| crystal | case | theory | remark | ⁷¹Ga quadrupole coupling constant (C_Q) [MHz] | EFG tensor asymmetry |
|---|---|---|---|---|---|
| amorphous InGaZnO4 | Ga atom (bonded to 5 O; 3.12 Å from the defect) at interstitial H (charge -1; as a hydroxyl; nearest metals In at 2.6 Å, Zn at 2.6 Å, Ga at 2.7 Å, In at 2.7 Å and In at 2.7 Å) | r²SCAN | such values missed their lab check; a learned potential made the glass; metals trap two of the electrons, and in HSE06 such forms are almost never as stable as charge +1 | 11.4 | 0.43 |